Calculated properties

r2SCAN+rVV10 run on Na2CeTbSe4 (P2/m) finished: formation energy per atom = -1.97 eV per atom